Simulation summary

- Ti2HfC (Cmmm, no. 65), (100) slab, thickness t = 11.4 Å: mBEEF (remark: doubtful: it includes the strain energy of another functional's geometry) surface formation energy 1.84 J m-2
- AuPt2Ru (R-3m, no. 166), (11-20) slab, thickness t = 5.5 Å: PET-OMAD-S (machine-learned potential) surface formation energy 2.10 J m-2
- Zn3CuNb2 (P6_3/mmc, no. 194), (10-10) slab, thickness t = 4.3 Å: BEEF-vdW (remark: doubtful: it includes the strain energy of another functional's geometry) surface formation energy 1.70 J m-2
- SnCu2Te3 (Imm2, no. 44), (010) slab, thickness t = 6.4 Å: DFT (r2SCAN) surface formation energy 0.31 J m-2
- monoclinic HfO2 (P2_1/c, no. 14), (100) slab, thickness t = 15.1 Å: DFT (r2SCAN) surface formation energy 1.92 J m-2
- MnSr2TeO6 (I4/m, no. 87), (100) slab, thickness t = 11.2 Å: DFT (r2SCAN) (remark: not the ground state) surface formation energy 0.75 J m-2
- HgCdSSe (Pmn2_1, no. 31), (100) slab, thickness t = 8.5 Å: BEEF-vdW (remark: doubtful: it includes the strain energy of another functional's geometry) surface formation energy 0.23 J m-2
- NiLaGe2 (Cmcm, no. 63), (001) slab, thickness t = 6.3 Å: hybrid DFT (HSE06) (remark: doubtful: it includes the strain energy of another functional's geometry) surface formation energy 1.25 J m-2
- Hf2AlB6 (P6/mmm), (10-10) surface, 18.5 Å film: hybrid DFT (HSE06) (remark: doubtful: it includes the strain energy of another functional's geometry) surface formation energy 3.58 J m-2
- Zn4Pd3Mg2 (C2/m, no. 12), (010) slab, thickness t = 3.9 Å: DFT (PBEsol) surface formation energy 1.18 J m-2
- Sn2SrCs2Se4 (C2/m, no. 12), (010) slab, thickness t = 4.2 Å: SG4 (remark: doubtful: the cells may differ in a second way, such as a distortion that only some of them made, so their differences needn't come from the stated change) surface formation energy 0.24 J m-2
- LaRhPdP2 (P4/nmm), (100) surface, 6.3 Å film: hybrid DFT (HSE06) (remark: doubtful: it includes the strain energy of another functional's geometry) surface formation energy 1.30 J m-2
- AgAu3Pd3 (P6_3/m, no. 176), (10-10) slab, thickness t = 12.9 Å: BEEF-vdW (remark: doubtful: it includes the strain energy of another functional's geometry) surface formation energy 1.14 J m-2
- Co4Zn (I4/m), (110) surface, 11.8 Å film: DFT (r2SCAN) surface formation energy 2.65 J m-2
- PdZrGe (Pnma, no. 62), (001) slab, thickness t = 3.8 Å: PET-OMat-S (machine-learned potential) surface formation energy 1.74 J m-2
- Zr6AuAg (I4/mmm), (100) surface, 11.2 Å film: PET-OMat-S (machine-learned potential) surface formation energy 1.48 J m-2
- Hg2ZnSeTe2 (Cm), (010) surface, 8.8 Å film: PBEsol+D3 (remark: doubtful: it includes the strain energy of another functional's geometry) surface formation energy 0.44 J m-2
- Cu2NbZr3 (P4/mmm, no. 123), (101) slab, thickness t = 9.3 Å: rMS-RPBEl (remark: doubtful: it includes the strain energy of another functional's geometry) surface formation energy 1.90 J m-2
- GaPdMg (P-62m, no. 189), (10-10) slab, thickness t = 21.3 Å: vdW-DF-cx (remark: doubtful: it includes the strain energy of another functional's geometry) surface formation energy 1.36 J m-2
- BaSrTe2 (R3m), (11-20) surface, 7.0 Å film: PBEsol+D3(BJ) (remark: doubtful: it includes the strain energy of another functional's geometry) surface formation energy 0.80 J m-2
- CuPt5 (P4/mmm, no. 123), (110) slab, thickness t = 7.8 Å: EAM (force field) surface formation energy 2.28 J m-2
- KSnF3 (R-3), (10-11) surface, 21.4 Å film: DFT (LDA) (remark: doubtful: it includes the strain energy of another functional's geometry) surface formation energy 0.45 J m-2
- SnCu2Sc2 (Cmmm, no. 65), (110) slab, thickness t = 7.9 Å: SevenNet-0 (machine-learned potential) surface formation energy 1.25 J m-2
- Ag2LaMg (P6_3/mmc, no. 194), (10-10) slab, thickness t = 8.3 Å: PET-OMat-S (machine-learned potential) surface formation energy 0.92 J m-2